HSE06 run on Ca2SnF8 in C2/m finished: volume = 14.1 Å³/atom
r²SCAN run on tetragonal ReAlSi in P4/nmm, #129 finished: volume = 13.5 Å³/atom
PBEsol run on trigonal MgZn2Se2Te in P3m1, #156 finished: volume = 25.6 Å³/atom
MACE-MPA-0+D3(BJ) (machine-learned potential) run on monoclinic ordered InTe0.5Se0.5 in Cm, #8 finished: volume = 32.7 Å³/atom
PBEsol+D3(BJ) run on trigonal PbSi2CGe2 in P3m1, #156, +1% biaxial strain in the (11-20) plane finished: volume = 20.3 Å³/atom
r²SCAN run on Mg3Se2Te in Imm2 finished: volume = 28.6 Å³/atom
optB86b-vdW run on cubic HfAuAgZn in F-43m, #216 finished: volume = 17.3 Å³/atom
BEEF-vdW run on rhombohedral WSSe in R3m, #160, +1.5% biaxial strain in the (0001) plane finished: volume = 21.4 Å³/atom
PBEsol run on cubic FeVF6 in Fm-3m, #225 (remark: not the ground state) finished: volume = 14.2 Å³/atom
SevenNet-0 (machine-learned potential) run on rhombohedral NaBa2AgBr6 in R3, #146 finished: volume = 37.0 Å³/atom
PBEsol run on monoclinic Ti2HgIBr3 in Cm, #8 finished: volume = 28.4 Å³/atom
PET-OMat-S (machine-learned potential) run on rhombohedral GdGa3O6 in R3, #146, -2.4% uniaxial strain along [0001] finished: volume = 11.1 Å³/atom
LDA run on tetragonal Sc2ZnGeN4 in I-4, #82 finished: volume = 12.4 Å³/atom
r²SCAN run on orthorhombic CsAuO2 in Cmcm, #63 finished: volume = 24.7 Å³/atom
PBEsol run on In2Ga4PAs5 in Pmm2, -2.4% uniaxial strain along [001] finished: volume = 23.7 Å³/atom
PBEsol run on monoclinic CaRuCdH6 in Cm, #8 finished: volume = 9.2 Å³/atom
PET-OMat-S (machine-learned potential) run on triclinic lithium disulfide in P-1, #2 finished: volume = 18.0 Å³/atom
MACE-MPA-0+D3(BJ) (machine-learned potential) run on triclinic IBrCl2 in P-1, #2, at 4 GPa finished: volume = 26.5 Å³/atom
r²SCAN run on orthorhombic Nb3Mo3PtAl in Pmm2, #25 finished: volume = 16.3 Å³/atom
EAM (force field) run on cubic PtAg3 in Pm-3m, #221, +2% uniaxial strain along [111] finished: volume = 16.1 Å³/atom
PBEsol+D3(BJ) run on tetragonal BaBe2PAs in I4mm, #107 finished: volume = 17.7 Å³/atom
LDA run on orthorhombic ScNbB2 in Amm2, #38 finished: volume = 11.8 Å³/atom
HSE06 run on Pb5CdS5Se in P3m1, +2% uniaxial strain along [0001] finished: volume = 26.1 Å³/atom
PBEsol run on rhombohedral Sr2PtPd3 in R-3m, #166, +0.8% biaxial strain in the (10-10) plane finished: volume = 19.7 Å³/atom
PET-MAD-S 1.6 (machine-learned potential) run on monoclinic calcium peroxide in C2/c, #15, +3% uniaxial strain along [010] finished: volume = 12.5 Å³/atom
HISS+SOC run on hexagonal ScPtAl in P-62m, #189 finished: volume = 17.3 Å³/atom
r²SCAN run on tetragonal Ca3PdAg2 in P4/mmm, #123 finished: volume = 23.8 Å³/atom
r²SCAN run on orthorhombic ordered Ga0.25Al0.75As0.25P0.5Sb0.25 in Amm2, #38 finished: volume = 23.2 Å³/atom
r²SCAN+D4 run on Li5NBr2 in Immm, at 12 GPa finished: volume = 13.2 Å³/atom
HSE06 run on rhombohedral Ti3CoPt2Ge3 in R32, #155 finished: volume = 14.5 Å³/atom
PET-OMat-S (machine-learned potential) run on NaAg3Sr2S4 in Cm finished: volume = 23.1 Å³/atom
vdW-DF run on rhombohedral MgLu2CoO6 in R-3, #148 finished: volume = 11.2 Å³/atom